First-principles data

## amorphous HfO2 with 6.7 OH per nm², reaction [CH3O3S]* + HfCp(NMe2)3 → NMe2* + [CH3O3S]Hf(C5H5)(NMe2)2* (HfCp(NMe2)3 = (cyclopentadienyl)tris(dimethylamido)hafnium) at a full inhibitor layer of methanesulfonic acid (bound by MeSO3H + OH* → CH3SO3* + H2O; 4.2 per nm²), less one molecule per cell,, 1.19 nm² cell, gas at 10 Pa
transition-state theory on HSE06-D3(BJ)//r2SCAN+rVV10 results
remark: not checked against measurements; from a constrained structure, not a true saddle; one patch of a glass that a learned potential made; the reference layer relaxed to a lower form; with estimated vibrations
log10 k_fwd (k_fwd in s⁻¹, adsorbed reactant) at 250 °C: -9.2

## a free-standing (101) film of 6 cation layers cut from tetragonal (P42/nmc) HfO2, indexed on a 3.6 × 3.6 × 5.2 Å cell, bare, doped with 1 Y for Hf and 1 interstitial H per 45 Å² cell, dopants in the outermost cation layer
r2SCAN+rVV10 results
remark: this method missed its lab check; the doped film is only metastable; the doped film is only metastable with the dopants in the middle
Y seg. energy vs. mid-slab position (favourable when negative): -2.389 eV per Y

## amorphous oxide with a metal composition of In:Ga:Zn = 2:1:2, Ga atom (bonded to 5 O at 1.86 to 2.06 Å), defect-free, quenched sample 3
r2SCAN with semicore states results
remark: such values missed their lab check; a learned potential made the glass
NQCC C_Q for Ga-71: -14.0 MHz

## atomic Cl adsorbed on α-quartz SiO2(0001) with 9.7 F per nm², coverage 0.70 per nm²
r2SCAN+rVV10 results
Bader net charge on the adsorbed molecule or its fragments: 0.01 e
vacuum energy level shift on adsorption: -0.02 eV
magnitude of the net Hirshfeld spin moment on the adsorbate: 0.97 μB

## decomposition of adsorbed Si(CH₃)₂ to adsorbed SiCH₃ and adsorbed CH₃ on the Ir(111) surface
harmonic transition-state theory on rev-vdW-DF2 results
remark: this method missed its lab check on barriers
log10(kf/s⁻¹) at 200 °C: 9.6
log10(kf/s⁻¹) at 300 °C: 10.0
log10(kf/s⁻¹) at 400 °C: 10.3
log10 of the reverse rate constant in s⁻¹ at 300 °C, per site at unit coverages: 6.1

## amorphous In-Ga-Zn oxide (In:Ga:Zn = 1:3:6), O atom (bonded to 1 Ga and 3 Zn; 3.38 Å from the defect) at interstitial H (charge +1; as a hydroxyl; nearest metals Zn at 2.2 Å, Zn at 2.4 Å, Zn at 2.4 Å, Ga at 2.6 Å and Zn at 2.8 Å)
r²SCAN results
remark: such values missed their lab check; a learned potential made the glass; includes a lasting rearrangement of the glass
oxygen-17 quadrupolar coupling C_Q: -2.49 MHz
electric-field-gradient (EFG) asymmetry η: 0.75

## amorphous In-Zn mixed oxide with a molar In-to-Zn ratio of 1:3, O atom (bonded to 1 In and 3 Zn; 3.33 Å from the defect) at an O vacancy (charge 0; the missing O was bonded to 1 In and 3 Zn; nearest metals Zn at 1.7 Å, Zn at 1.8 Å, In at 2.0 Å, Zn at 2.4 Å and In at 3.3 Å)
LAK on r2SCAN geometries results
remark: such values missed their lab check; a learned potential made the glass
oxygen-17 quadrupolar coupling C_Q: 1.82 MHz

## amorphous InGaZnO₄ generated with a cooling rate of 270 K/ps, O atom (of a hydroxyl; neighbours Zn at 2.00 Å (which has 4 O), In at 2.16 Å (5 O), In at 2.60 Å (6 O); H at 0.977 Å; 0.98 Å from the defect) at interstitial H (charge +1; as a hydroxyl; nearest metals Zn at 2.3 Å, In at 2.5 Å, Zn at 2.8 Å, In at 2.9 Å and Zn at 3.1 Å)
HSE06 ΔSCF on r2SCAN geometries results
remark: a learned potential made the glass; without the cell's charged background, about 0.2 eV higher per unit of positive charge
O 1s chemical shift in binding energy, referenced to the average of all O sites in the defect-free film: 1.58 eV

## cleavage of the Ge–Si bond by aqueous HF₂⁻ in the Ge(GeH₃)₂(OH)-SiH₃ cluster model of SiGe, 3 further explicit waters, etchant at 1 mol/L, direct path with no adduct
PBE0-D3(BJ)/SMD//B3LYP-D4 results
remark: this method missed its lab check
reactant-complex free energy at 25 °C, referenced to the free reactants: 19.9 kJ/mol
relative Gibbs free energy of TS1 (Ge-F bond making, Ge-Si bond breaking, 25 °C, separated reactants = 0): 145.0 kJ/mol
ΔG(separated reactants → intermediate) at 25 °C, with the bond cleaved and a new substituent on the central atom: 139.3 kJ/mol
Gibbs free energy change from the isolated reactants to the second transition state (hydrogen transfer) at 25 °C: 141.2 kJ/mol
Gibbs energy ΔG of the post-reactive complex relative to the reactants at infinite separation (25 °C): 20.5 kJ/mol

## gaseous SeMe(CF3)⁺, doublet, cation of: methyl(trifluoromethyl)selenium
ωB97X-D3(BJ) results
vibrational zero-point energy: 1.406 eV

## an interstitial N2 molecule in amorphous Ga-Zn oxide (Ga:Zn = 1:5), at a site beside a void where it rests at charge 0 as an N2 molecule, with N bonded to no metal, and N bonded to no metal, Fermi level at the conduction band minimum, against N2 gas
r²SCAN results
remark: a learned potential made the glass; not checked against measurements; without dispersion; one site in one model
ΔEf (charge 0): 0.46 eV

## aqueous conversion of [Ga(C4H4O5)(H2O)3]⁺ (octahedral, singlet, ligand bound by 1 alcohol OH and 2 carboxyl O, protonated at coordinated alcohol O) to [Ga(C4H4O5)(H2O)4]⁺ (octahedral, singlet, ligand bound by 1 alcohol O and 1 carboxyl O, protonated at carboxyl O), balanced by liquid water; ligand, in any protonation state: L-malate
r2SCAN-D4/SMD//B3LYP-D4 with no outer waters results
remark: not checked against measurements
standard Gibbs energy change at 25 °C: 0.2 kJ/mol

## Pca2_1 Hf₀.₅Zr₀.₅O₂ (101) slab in vacuum (4 cation layers), polar axis c, Hf and Zr in alternate planes, 1×2 cell, with 1 × (O²⁻ added on the positive face and O²⁻ taken off on the negative face) per 74 Å² cell
PBEsol on r2SCAN+rVV10 geometries results
remark: not checked against measurements; it may have no barrier to the lower form; only metastable
surface energy per unit area (mean of both faces): 1.7 J m⁻²
ΔE vs. bulk monoclinic (P21/c): 1019.3 meV per cation
ΔE per added surface charge pair vs. the bare slab (ΔE < 0 is favorable): -0.252 eV
vacuum level of the positively polarized surface relative to the negatively polarized surface: 0.15 eV

## Nb(110) with 0.8 Cl per nm² on its terrace, etch step *NbCl2 + *Cl → NbCl3(g) (the Nb is an adatom, and takes Cl from the terrace), 1.23 nm² cell
r2SCAN+rVV10 results
remark: not checked against measurements; a higher saddle may lie on the way; the saddle may be that of another motion
activation energy Ea: 0.65 eV
reverse activation barrier relative to the adsorbed products: 0.05 eV

## an O vacancy near the interface of SiO2 on Si0.75Ge0.25(001) strained to Si, 4.5 Å into the amorphous SiO2 from interface 2, at a site bonded to 2 Si
HSE06 results
remark: one site in one model; this method missed its lab check
isotropic hyperfine coupling constant A_iso of the 29Si nucleus with the most spin density, charge state +1: -1140.9 MHz

## the gas-phase addition MoOCl3 + SiH4 → MoH(SiH3O)Cl3
ωB97X-D3(BJ) results
S(products) − S(reactants) at 298 K and 1 bar: -130.7 J/(mol K)
reaction zero-point energy change ΔE_ZPE: 9.5 kJ/mol

## the Hf vacancy on Hf/Si-terminated FeB-type HfSi(110), ideal cut
PBEsol results
remark: not checked against measurements; another, rearranged cut of this plane is lower; this ideal face wouldn't be stable in equilibrium
ΔEf^eff vs. stoichiometric bulk at 300 °C: -0.09 eV

## AlH₂* → AlH* + H* on Mo(110)
harmonic transition-state theory on optB88-vdW//rev-vdW-DF2 results
remark: the same calculation in rev-vdW-DF2 missed its lab check on barriers; no saddle, as the path falls straight to the products
log10(kf/s⁻¹) at 200 °C: 13.0
log10(kf/s⁻¹) at 300 °C: 12.9
log10(kf/s⁻¹) at 400 °C: 12.9
log10 of the reverse rate constant in s⁻¹ at 300 °C, per site at unit coverages: 11.7

## F-43m InAs containing 6.6×10²⁰ cm⁻³ of Ge_As defects (3.7% of As sites), periodic array of neutral dopants, at the undoped r2SCAN+rVV10 lattice, no spin-orbit coupling
TASK on r2SCAN geometries results
remark: the same calculation in HSE06 missed its lab check
optical band gap widening of the undoped host with the same number of holes in the rigid-band model: 0.403 eV
m_opt (pristine host, rigid-band model, equal hole density): 0.464 m_e
unscreened ħω_p (undoped host, rigid bands, same hole concentration): 1.40 eV

## the first intermediate in the aqueous cleavage of the Si-C bond of Si(CH2SiH3)2F-CH2SiH3 (a cluster model of SiC or SiCO) by water, 3 further explicit waters, in pure water, associative path; at this point: adduct
ωB97M-V/SMD//B3LYP-D4 results
Wiberg bond order between the central Si and the leaving C: 0.70
intrinsic atomic orbital (IAO) charge on the Si center: 1.58 e
IAO-derived partial atomic charge on the C being displaced: -1.10 e
new-bond Si–O Wiberg index: 0.48

## Rh₂Si in Pnma, no. 62, Oᵢ
RPBE results
remark: not checked against measurements
relative formation energy of O (most stable site = 0) under extreme Rh-rich conditions, at which a native defect forms at no energy cost: 0.63 eV
relative formation energy of O (most stable site = 0) under extreme Si-rich conditions, at which a native defect forms at no energy cost: 1.12 eV
formation energy relative to the most stable O site, at the midpoint of the chemical potential range: 0.47 eV

## GaN, Fᵢ, charge -1, atom: Ga with 4 N at 1.97 to 2.02 Å and 1 F at 1.98 Å, 2.0 Å from the defect
r2SCAN ΔSCF results
remark: such values missed their lab check, which had only other elements
ΔEB(Ga 2p) relative to the perfect crystal: -0.50 eV
initial-state Ga 2p binding-energy shift with respect to the pristine crystal: -0.59 eV
screening contribution to the Ga 2p binding-energy shift with respect to the pristine crystal: 0.09 eV

## the gas-phase dissociation Ni(MeCp)F → NiF + MeCp
ωB97M-V//ωB97X-D3(BJ) results
remark: not checked against measurements
D_0: 3.49 eV

## the aqueous equilibrium [Co(H2O)6]³⁺ + C6H4N3⁻ ⇌ [Co(C6H4N3)(H2O)5]²⁺ + H2O, ligand, in any protonation state: benzotriazole
ωB97M-V/C-PCM//B3LYP-D4 with no outer waters results
remark: the same calculation in ωB97M-V/SMD missed its lab check; a ligand is largely a radical, so the oxidation state is only formal
log K for binding at 25 °C: 37.2